DFT (r2SCAN) predicts that substitutional gallium on the cadmium site (Ga(Cd)) (next to 4 Te) in orthorhombic Cd4STe3 [Pmm2] (substitution level 1/16) has a lattice parameter a of 4.517 Å, a cell parameter along the b axis of 9.047 Å, a length of lattice vector c of 6.358 Å, an average distance from the impurity site to the 4 nearest atoms of 2.744 Å and a change in cell volume per atom of -0.062 %.

HSE12s gives Cd substituting for Zn in a sheet of SnZnSSe (1 in 9) (remark: doubtful) an ionization potential (IP) of 6.3 eV.